First-principles data

| compound | symmetry | functional | lattice constant a [Å] | lattice constant c [Å] |
|---|---|---|---|---|
| In5GaTe2Se4 | P3m1 | PBE+D3(BJ) | 4.094 | 25.02 |